When Sr3GaN3 in P63/m is calculated with HSE06, the calculated VBM–CBM gap is 1.4 eV.